Simulation summary

[DFT-r2SCAN] aluminium nitride in P6_3mc, ordered alloy with boron at a site fraction x = 1/6 on the aluminum sublattice, wurtzite, charge-neutral Al5BN6 supercell, space group P31m (remark: good to about 1 Å³): volume change per B atom relative to the pure host = -10.0 Å3
[DFT-r2SCAN] SiC in P63mc, F on C's site at the C core of the basal 90° Shockley partial, 4H polytype, Burgers vector 1/3⟨1-100⟩, line along ⟨11-20⟩, glide plane (0001), core structure: glide set, with the single-period reconstruction, one defect per 12.3 Å of line: nearest-neighbor distance of F in bulk, q = +1 = 1.79 Å, q_Löwdin(F), bulk, defect charge +1 = -0.42 e
[RPBE//rev-vdW-DF2] Si2H6 at Ni-terminated Ni2Si(100) (δ phase, b < a < c axis convention) precovered by 13.4 Si per nm², simulation cell of 1.05 nm² in the surface plane (remark: the same calculation in rev-vdW-DF2 missed its lab check on clean surfaces; it may split as it lands; it binds differently on the clean surface): adsorption energy relative to that on the clean surface (positive = destabilized) = 2.31 eV
[DFT-r2SCAN] a-Ga2O3, O atom (bonded to 3 Ga; 2.48 Å from the defect) at an O vacancy holding one H (charge -1; as H on metal; the missing O was bonded to 3 Ga; nearest metals Ga at 1.9 Å, Ga at 2.0 Å, Ga at 2.2 Å, Ga at 3.0 Å and Ga at 3.2 Å) (remark: such values missed their lab check; a learned potential made the glass; metals trap two of the electrons): nuclear quadrupole coupling constant C_Q of ¹⁷O = 4.96 MHz, ηQ = 0.83
[DFT-PBEsol] HfSiO4 in I41/amd, K migration by the interstitial mechanism, path: the lowest for long-range travel along one line, charge +1 (remark: not checked against measurements): lowest principal value of the elastic dipole difference, saddle point minus orientation-averaged ground state (positive = expansive) = -2.3 eV, intermediate principal value of the saddle-point elastic dipole tensor relative to the orientation-averaged ground state (positive = expansive) = 0.7 eV, ΔP_max, largest principal elastic dipole of the transition state after subtracting the orientation-averaged ground-state dipole (positive for dilatation of the crystal) = 4.2 eV
[r²SCAN+rVV10] Mg_1 on W(100) (remark: this method missed its lab check on barriers; the slab's magnetism may be an artefact): Ed (hopping, easiest direction) = 0.532 eV
[DFT-HSE06] m-hafnium(IV) oxide, Os substitutional on Hf, charge +1, spin 3/2, about C1 symmetry, nucleus: O with 1 Os at 1.95 Å and 2 Hf at 2.19 to 2.22 Å, 1.95 Å from the atom with the most spin: smallest-magnitude principal value of the ¹⁷O hyperfine tensor = -3.58 MHz, ¹⁷O A-tensor eigenvalue of intermediate magnitude = 6.54 MHz, largest-magnitude principal value of the ¹⁷O hyperfine tensor = -13.7 MHz, core-polarization contribution to the ¹⁷O isotropic hyperfine coupling constant = 6.81 MHz
[HISS] an O vacancy holding one H in amorphous In-Hf oxide (In:Hf = 5:1), mean over sites (remark: a learned potential made the glass; not checked against measurements; leaves out levels buried in the valence band, so may be too shallow; some of its traps are shallow in r2SCAN, and may ionise in a larger cell): ε_def − E_CBM (occupied Kohn-Sham level), q = -1 = -1.17 eV
[DFT-PBEsol] hexagonal gallium mononitride, Nb substitutional on Ga, defect charge +1, spin magnetic moment 1 μB (remark: from a small supercell, whose images affect the defect strongly; sensitive to a small gap between the defect's levels): on-site spring constant k_min of niobium in the most compliant direction = 15.9 eV/Å², intermediate principal on-site spring constant k_mid of niobium = 18.0 eV/Å², on-site force constant of Nb along the stiffest direction = 31.4 eV/Å²
[DD-RSH-CAM] rhombohedral perovskite lanthanum aluminium oxide, Cl at an interstitial site (remark: a lower state may be missing; not converged with the cell's size; r2SCAN misplaces the host's 4f levels; the host's gap may be too wide; the guest may have taken a host atom's site; this method missed its lab check): transition level (+/-) above Ev = 3.99 eV, transition level (+/-) below Ec = 2.42 eV
[DFT-r2SCAN] Mg at the Cu(111)/TaN(0001) coincidence interface with Ta-terminated WC-type TaN, most stable interstitial site that displaces no host atom, one solute atom per 0.66 nm², matched at 4:3 surface cells, rotated by 30°, TaN strained by -0.6% and -0.6% (remark: not checked against measurements; an idealized interface, with no sites tried inside the TaN): energy of the segregated solute minus that of the solute on a substitutional site in bulk Cu = 1.24 eV
[DD-PBE0 on HSE06 geometries] elemental silicon-I, substitutional Bi dopant neighboring a substitutional Pt dopant, charge 0, spin 1/2, about Cs symmetry, nucleus: Si with 3 Si at 2.32 to 2.35 Å and 1 Pt at 2.33 Å, 2.33 Å from the atom with the most spin (remark: the ground state is unsure): atomic spin population (Voronoi partitioning) = 0.061 electrons
[r²SCAN on HSE06 geometries] bixbyite In2O3 in Ia-3, Mo on In's site next to interstitial O, charge 0, spin 1/2, on the In site with 6 O at a mean 2.19 Å, about C1 symmetry, nucleus: In with 6 O at 2.12 to 2.22 Å, 3.66 Å from the atom with the most spin: quadrupolar coupling constant CQ of ¹¹⁵In = 216 MHz, atomic spin population (Voronoi partitioning) = 0.004 electrons
[r²SCAN+rVV10] bare cubic TaN(100), distorted, C atom (bonded to 3 H and C; one of 3 alike) of intact adsorbed GaEt3, coverage 0.65 per nm² (remark: the thin slab distorts; the surface is metastable, as it has a lower form): minimum C–H bond length = 1.09 Å, maximum bond distance r_max(C–H) = 1.10 Å, length of the C–C bond = 1.53 Å, Δz above the uppermost heavy atom of the adsorbate-free surface = 2.6 Å
[DFT-r2SCAN] a-In-Ga-O (cation ratio In:Ga = 2:1), O atom (bonded to 4 In; to 3 In and 1 Ga without the defect; 2.64 Å from the defect) at an O vacancy (charge +2; the missing O was bonded to 4 In; nearest metals In at 2.2 Å, In at 2.3 Å, In at 2.3 Å, In at 2.5 Å and In at 3.6 Å) (remark: such values missed their lab check; a learned potential made the glass): nuclear quadrupole coupling constant C_Q of ¹⁷O = 1.67 MHz, ηQ = 0.69
[optB88-vdW//rev-vdW-DF2] elementary step cyclo[C(O)CH2CH2CCHCH2CH2CH]* + O* -> cyclo[C(O)CCH2CH2CHCCH2CH2]* + OH* on the Pt(111) surface (remark: not checked against measurements): ΔEr (each adsorbed species calculated separately) = 0.00 eV
[HSE06 ΔSCF on r²SCAN geometries] a-In-Zn-O (cation ratio In:Zn = 2:1), nearest metal to an H on metal at an O vacancy holding two H (charge +2) (remark: not checked against measurements; a learned potential made the glass; some sites include a lasting rearrangement of the glass): 1-sigma scatter of the In 3d core-electron binding energy shift (ΔCEBE) across 6 sites where the atom concerned is indium = 0.23 eV
[rev-vdW-DF2] OH-terminated α-cristobalite SiO2(101) with 4.9 single Si-OH groups per nm², band of the bend of OH bonded to Si (2 modes per cell) at the reacting site before the step O-HfI3* + H2S → O-HfI2(SH)* + HI (earlier: HfI4 binds at O-H and loses I as HI), lateral cell size 1.6 nm² (remark: such values missed their lab check in r2SCAN+rVV10): intensity-weighted band center in the harmonic approximation = 868 1/cm
[DFT-r2SCAN] a-In-Ga-O (cation ratio In:Ga = 1:2), Ga atom (bonded to 4 O and 1 H; to 5 O without the defect; 1.75 Å from the defect) at an O vacancy holding one H (charge -1; as H on metal; the missing O was bonded to 1 In and 3 Ga; nearest metals Ga at 1.7 Å, Ga at 1.9 Å, Ga at 2.2 Å, In at 2.5 Å and Ga at 3.4 Å) (remark: not checked against measurements; a learned potential made the glass; it may ionize in a larger cell; metals trap two of the electrons, and in HSE06 such forms are almost never as stable as charge +1; without the cell's charged background, about 0.2 eV higher per unit of positive charge; with the core hole its sign may differ): initial-state ΔBE(Ga 1s) vs. the Ga mean in the defect-free film = 0.11 eV, initial-state Ga 1s core-level shift (CLS) from the same atom's binding energy in the pristine structure = 0.42 eV
[r²SCAN with HSE06 band edges] Zn4SeS3 in P-43m, N on Se's site, an ordered alloy, in the growth that favours it most, with chemical potentials relative to the elements of -1.03 eV for N and -1.7 eV for Se (remark: not checked against measurements): E_form at the VBM (q = +2) = 3.16 eV, E_form at the VBM (q = +1) = 3.05 eV, E_form at the VBM (q = -1) = 3.08 eV, ΔHf (EF = E_VBM + Eg/2) = 1.57 eV
[HSE06 at r²SCAN's lattice] cubic gallium monoarsenide, Be substitutional on Ga neighboring the As vacancy, charge state 0, Cs symmetry: ⟨d(Be–As)⟩ (defect Be, 3 neighbors, 64-site cell, 1 k-point) = 2.212 Å
[ωB97M-V//r²SCAN+rVV10] SnF4(001) surface, reaction Sn* + 4 F* + 4 HI(g) → Sn vacancy + SnI4(g) + 4 HF(g) at a top Sn atom (originally bonded to 6 F), lateral cell area of 1.65 nm² (remark: r2SCAN+rVV10 missed its lab check on which materials etch): overall reaction energy per atom removed = 1.71 eV
[DFT-r2SCAN] cubic yttrium sesquioxide, Ga substitutional on Y neighboring the Y vacancy, lowest-energy structure on the migration pathway (remark: a rival form or path lies close; not checked against measurements): lowest principal value of the elastic dipole tensor for q = -3, EF = E_VBM (positive = expansive) = -3.4 eV, middle of the three eigenvalues of the elastic dipole P, charge state q = -3, Fermi level pinned at the VBM, P > 0 for expansion = 5.9 eV, maximum principal elastic dipole, charge -3, EF − E_VBM = 0 (positive for expansion) = 16.5 eV
[harmonic transition-state theory on RPBE//rev-vdW-DF2] decomposition SiF2CH3* → CH3* + SiF2* on MoSi2(110) (tetragonal, Mo/Si-terminated): 200 °C forward rate constant, log10(k/s⁻¹) = 1.3, 300 °C forward rate constant, log10(k/s⁻¹) = 3.2, 400 °C forward rate constant, log10(k/s⁻¹) = 4.5, common logarithm of the rate constant of the back reaction in s⁻¹ per site, at 300 °C and unit coverages = 9.1